Simulation summary

Ti4AlSiC2 in P-6m2, (11-20) surface, 6.1 Å film; N12; density of states within about 0.2 eV of the Fermi level 0.695 states/eV per atom